Formula, Space group, Method, Result
Co1 Li2 Ni1 O8 P2, "P21/m, monoclinic", r²SCAN+U, electron mass (along b) 11 m_e
Sr2Bi2O5, Ima2, r2SCAN meta-GGA, electron mass (along a) 0.50 m_e; electron mass (along c) 1.2 m_e; electron mass (along b) 1.7 m_e
ZrGeTe3Se, Cmc21, r²SCAN+rVV10, electron mass (along a) 0.29 m_e; electron mass (along b) 0.37 m_e; electron mass (along c) 0.40 m_e
Bi1 O8 Sr2 Tl3, "R3m, rhombohedral", r2SCAN meta-GGA, electron mass (in the ab plane) 0.72 m_e; electron mass (along c) 0.73 m_e
Ca2PdSnO6, P21/c, r2SCAN meta-GGA, electron mass (along b) 1.6 m_e; electron mass (at 26° from [101]) 2.0 m_e; electron mass (at 9° from [10−1]) 2.4 m_e
Cr1 O6 Pr1 Te1, "P-31c, trigonal", r²SCAN+U, electron mass (in the ab plane) 0.79 m_e; electron mass (along c) 1.1 m_e
CuZn2AlSe4, I-42m, r2SCAN meta-GGA, electron mass (in the ab plane) 0.15 m_e; electron mass (along c) 0.15 m_e
Rb2NpI4Cl2, C2/m, r²SCAN+rVV10, electron mass (along a) 8.5 m_e; electron mass (along b) 17 m_e